Calculated properties

Crystal  Symmetry  Case  Method  Enthalpy of solution of Ag substituting for Nb [eV]  Solution energy of Ag on the Nb site at saturation [eV]  Relaxation volume of Ag on the Nb site [Å³]  Binding energy E_bind of the Ag–vacancy pair (Ag on the Nb sublattice) [eV]
delta′-NbN  P63/mmc  dilute Ag solute  r2SCAN meta-GGA  3.29  3.29  3.0  0.26